DFT results

trigonal Co₂Al (No. 164) | DFT-LDA (remark: doubtful: it includes the strain energy of another functional's geometry) | heat of formation -0.3 eV per atom